Simulation summary

formula & system & method & remark & result \\
\hline
surface reaction CH2CCHC_ads → CHCCHC_ads + H_ads on single-crystal Ru(10-15) & - & harmonic transition-state theory on optB88-vdW//rev-vdW-DF2 & the same calculation in rev-vdW-DF2 missed its lab check on barriers & log10(k1/s⁻¹), forward step, T = 200 °C 4.8; log10(k1/s⁻¹), forward step, T = 300 °C 6.3; log10(k1/s⁻¹), forward step, T = 400 °C 7.4; log10 kb (s⁻¹ per site, unit coverages) at 300 °C 5.5 \\
aqueous cleavage of the Si-Cl bond of Si(OSiH3)2(OH)-Cl (a cluster model of SiO2 with leftover Cl) by acid hydrolysis with H3O⁺ & 3 additional explicit water molecules, 1 M etchant, associative mechanism & ωB97M-V/C-PCM//B3LYP-D4 & this method missed its lab check; probably too high, as the hydronium must stay beside the bond & ΔG(separated reactants → reactant complex) at 25 °C 45.4 kJ mol⁻¹; Gibbs free energy of the first transition state (Si-O bond formation) relative to the separated reactants at 25 °C 72.4 kJ mol⁻¹; Gibbs free energy of the intermediate (adduct) relative to the separated reactants at 25 °C 68.0 kJ mol⁻¹; ΔG(TS2, Si–Cl cleavage + H transfer) vs. separated reactants at 25 °C 78.8 kJ mol⁻¹; G_rel of the product complex (25 °C, reference: infinitely separated reactants) 41.3 kJ mol⁻¹ \\
dissociation of adsorbed Ti(CH3)Cl3 into Ti(CH2)Cl3* and H* on Si-terminated C54 TiSi2(111) & - & harmonic transition-state theory on optB88-vdW//rev-vdW-DF2 & the same calculation in rev-vdW-DF2 missed its lab check on barriers & log10(k1/s⁻¹), forward step, T = 200 °C 2.7; log10(k1/s⁻¹), forward step, T = 300 °C 4.4; log10(k1/s⁻¹), forward step, T = 400 °C 5.7; log10 kb (s⁻¹ per site, unit coverages) at 300 °C 4.9; log10 of the reaction probability per incident gas molecule at 300 °C -4.1 \\
amorphous mixed oxide of indium, gallium and zinc in the atomic proportions 3:1:2 & O vacancy holding two H (charge +1; as two H on metals; the missing O was bonded to 2 In, 1 Ga and 1 Zn; nearest metals In at 2.1 Å, In at 2.1 Å, Ga at 2.3 Å, Zn at 2.8 Å and Ga at 3.3 Å) & HSE06 & not checked against measurements; a learned potential made the glass & energy measured from the midpoint of the two neighbouring charge states' energies (never thermodynamically stable if positive) 2.06 eV \\
the reaction Al(N(CH3)2)2Cl* → Al(N(CH3)2)2* + Cl* on Al-terminated γ-TiAl(110) & - & RPBE//rev-vdW-DF2 & this method puts whole depositions too far uphill & ΔE of reaction with adsorbates at infinite separation 0.19 eV \\
loss of one Br atom from adsorbed AlHBr to the surface, forming AlH* and Br*, on Al-terminated Al3Ti(110) & - & optB88-vdW//rev-vdW-DF2 & this method puts whole depositions too far uphill & ΔE of reaction with adsorbates at infinite separation 0.24 eV \\
baddeleyite-type HfO2 & substitutional Ag on the Hf site, charge -1, atom: O with 3 Hf at 2.04 to 2.16 Å, 3.0 Å from the defect & r2SCAN & - & ground-state partial charge on oxygen from Bader analysis -1.31 e; defect-induced change in the Bader charge on oxygen 0.04 e \\
H2O adsorbed on Cu(100), with half a layer of Cl in fourfold hollows (c(2×2)) & molecular adsorption, coverage 0.99 nm⁻² & vdW-DF2 & not checked against measurements & adsorption energy E_ads (negative = exothermic) -0.17 eV \\
initially bare monoclinic ZrO2(-111), after adsorbing 0.8 HBr per nm² & reaction HBr(g) → HBr(surface, split or whole), 1.33 nm² cell & rev-vdW-DF2//r2SCAN+rVV10 & not checked against measurements & ΔEr averaged over coverage from 0 to this value -1.95 eV \\
gaseous Bi(NMe2)3 & - & PBE0-D3(BJ) & - & molecular dipole moment 1.17 D; energy of the highest-lying occupied molecular orbital -5.55 eV; calculated HOMO-LUMO energy gap 4.94 eV; zero point energy 640.7 kJ mol⁻¹; S°_298 519 J/(mol K); harmonic IR peak position of the most intense band 2943 1/cm \\
atomic F adsorbed on bare NiSi(010), in the setting Pnma, whose b is the shortest axis & coverage of 0.89 nm⁻² & rev-vdW-DF2 & may include a relaxation of the slab itself; the thin slab distorts; the surface is metastable, as it has a lower form & d_min(F_ads-Si_surf) 1.63 angstrom \\
wurtzite Al0.67Sc0.33N with Ga on 16.7% of the cation sites & (0001) film at +1% biaxial strain, one quasi-random Al24Sc16Ga8N48 cell, lowest unconstrained path found for polarization reversal in 48 formula units & PBEsol & not checked against measurements & polarisation switching barrier 65.0 meV per formula unit \\
MeOH adsorbed on TiN(111), with a full layer of NH in the places of the next N & coverage 1.08 per nm², intact & rev-vdW-DF2 & not checked against measurements; an idealized termination & adsorption energy E_ads (negative = exothermic) -0.36 eV \\
Sb4 cluster adsorbed on the bare (100) surface of distorted cubic TaN & most stable structure located, not reacted with the substrate & RPBE & the same calculation in r2SCAN+rVV10 missed its lab check; a soft, vacancy-free slab, unlike the real crystal & Eb/n relative to isolated adatoms (positive = attractive) 0.63 eV; adatom detachment energy (one atom, final state an isolated adatom) 0.90 eV; average binding energy per atom of the supported cluster, free-atom reference (positive = bound) 2.82 eV; energy to split into supported clusters of 2 and 2 atoms 0.53 eV \\
amorphous mixed oxide of indium, gallium and zinc in the atomic proportions 1:3:6 & O atom (neighbours Zn at 1.90 Å (which has 4 O), Zn at 1.91 Å (4 O), In at 2.00 Å (4 O); 3.73 Å from the defect) at an O vacancy (charge +2; the missing O was bonded to 1 Ga and 2 Zn; nearest metals Ga at 1.8 Å, Zn at 2.6 Å, Zn at 3.0 Å, Zn at 3.3 Å and Zn at 3.5 Å) & r2SCAN ΔSCF & not checked against measurements; a learned potential made the glass; includes a lasting rearrangement of the glass; without the cell's charged background, about 0.2 eV higher per unit of positive charge & oxygen 1s core-level binding energy minus its mean value in the film without defects -0.54 eV \\
the reaction Mo(CO)6* → Mo(CO)5* + CO* on Si-terminated tetragonal MoSi2(112) precovered with 2.4 Cl per nm² & 1.65 nm² cell & r2SCAN+rVV10//rev-vdW-DF2 & the same calculation in rev-vdW-DF2 missed its lab check on clean surfaces' barriers; it binds differently on the clean surface; the clean surface's cell may differ in width & difference in gas-referenced transition-state energy between the covered and clean surfaces (covered − clean) -0.16 eV \\